DFT results

crystal & space group & method & result \\
\hline
Hf5O12Rb4 & P-3m1, No. 164 & r²SCAN & electron density of states mass 1.3 m_e; effective density of conduction states at 300 K 3.8e+19 per cm³; distance to the next conduction band 0.38 eV; hole mass 2.4 m_e; hole density of states mass 2.9 m_e; effective density of valence states at 300 K 1.2e+20 per cm³ \\
ErK2NdTe4 & P2/m, No. 10 & r2SCAN+rVV10 & electron density of states mass 0.97 m_e; effective density of conduction states at 300 K 2.4e+19 per cm³; distance to the next conduction band 0.03 eV; hole mass 0.52 m_e; hole density of states mass 1.0 m_e; effective density of valence states at 300 K 2.5e+19 per cm³ \\
double perovskite LiNd2O6Os & - & r²SCAN & electron density of states mass 3.7 m_e; effective density of conduction states at 300 K 1.8e+20 per cm³; distance to the next conduction band of its spin 0.09 eV; hole mass 3.0 m_e; hole density of states mass 3.3 m_e; effective density of valence states at 300 K 1.5e+20 per cm³ \\
C11H5N3O4 & P-1, No. 2 & r2SCAN+rVV10 & electron density of states mass 5.6 m_e; effective density of conduction states at 300 K 3.3e+20 per cm³; distance to the next conduction band 0.12 eV; hole mass 10 m_e; hole density of states mass 11 m_e; effective density of valence states at 300 K 9.2e+20 per cm³ \\
F6Ge2LiNa & C2/c, No. 15 & r²SCAN & electron density of states mass 2.0 m_e; effective density of conduction states at 300 K 7e+19 per cm³; distance to the next conduction band 0.09 eV; hole mass 3.8 m_e; hole density of states mass 5.6 m_e; effective density of valence states at 300 K 3.4e+20 per cm³ \\
K8PoSb2 & Immm, No. 71 & r2SCAN+rVV10 & electron density of states mass 0.18 m_e; effective density of conduction states at 300 K 2e+18 per cm³; distance to the next conduction band 1.08 eV; hole mass 3.3 m_e; hole density of states mass 5.7 m_e; effective density of valence states at 300 K 3.4e+20 per cm³ \\
CeLi4Np3S8 & R-3m, No. 166 & r²SCAN & electron density of states mass 0.44 m_e; effective density of conduction states at 300 K 7.4e+18 per cm³; distance to the next conduction band of its spin 0.00 eV; distance to the conduction bottom of the other spin 0.44 eV; hole density of states mass 19 m_e; effective density of valence states at 300 K 2.1e+21 per cm³ \\
BaCl8K6 & Fm-3m, No. 225 & r2SCAN+rVV10 & electron density of states mass 0.46 m_e; effective density of conduction states at 300 K 7.7e+18 per cm³; distance to the next conduction band 0.52 eV; hole mass 9.6 m_e; hole density of states mass 23 m_e; effective density of valence states at 300 K 2.7e+21 per cm³ \\
C18H38Cl4CrO4Zn2 & P-1, No. 2 & r2SCAN+rVV10 & electron density of states mass 10 m_e; effective density of conduction states at 300 K 8e+20 per cm³; distance to the next conduction band of its spin 1.45 eV; distance to the conduction bottom of the other spin 1.46 eV; hole density of states mass 14 m_e; effective density of valence states at 300 K 1.2e+21 per cm³ \\
BiNa2Se4Sm & P2/m, No. 10 & r2SCAN+rVV10 & electron density of states mass 0.50 m_e; effective density of conduction states at 300 K 8.8e+18 per cm³; distance to the next conduction band 0.55 eV; hole mass 0.50 m_e; hole density of states mass 0.64 m_e; effective density of valence states at 300 K 1.3e+19 per cm³ \\
Ba6Te2Se3S & C2/m & r2SCAN+rVV10 & electron density of states mass 0.95 m_e; effective density of conduction states at 300 K 2.3e+19 per cm³; distance to the next conduction band 0.46 eV; hole mass 0.73 m_e; hole density of states mass 0.89 m_e; effective density of valence states at 300 K 2.1e+19 per cm³ \\
Ag2N4O8Pd & P2_1/c, No. 14 & r²SCAN & electron density of states mass 6.2 m_e; effective density of conduction states at 300 K 3.9e+20 per cm³; distance to the next conduction band 0.00 eV; hole mass 5.8 m_e; hole density of states mass 7.1 m_e; effective density of valence states at 300 K 4.7e+20 per cm³ \\
ZrP2O7 & P21/c & r²SCAN & electron density of states mass 1.9 m_e; effective density of conduction states at 300 K 6.4e+19 per cm³; distance to the next conduction band 0.00 eV; hole mass 4.1 m_e; hole density of states mass 5.9 m_e; effective density of valence states at 300 K 3.6e+20 per cm³ \\
CsCu2I4Tl & I222, No. 23 & r2SCAN+rVV10 & electron density of states mass 5.7 m_e; effective density of conduction states at 300 K 3.4e+20 per cm³; distance to the next conduction band 0.14 eV; hole mass 7.0 m_e; hole density of states mass 7.6 m_e; effective density of valence states at 300 K 5.3e+20 per cm³ \\
ordered Rb0.4K0.6Br & C2/m, No. 12 & r2SCAN+rVV10 & electron density of states mass 0.40 m_e; effective density of conduction states at 300 K 6.5e+18 per cm³; distance to the next conduction band 1.39 eV; hole mass 4.6 m_e; hole density of states mass 5.9 m_e; effective density of valence states at 300 K 3.6e+20 per cm³ \\
F10HgSr4 & I4/m, No. 87 & r²SCAN & electron density of states mass 1.0 m_e; effective density of conduction states at 300 K 2.6e+19 per cm³; distance to the next conduction band 4.03 eV; hole mass 6.0 m_e; hole density of states mass 10 m_e; effective density of valence states at 300 K 7.9e+20 per cm³ \\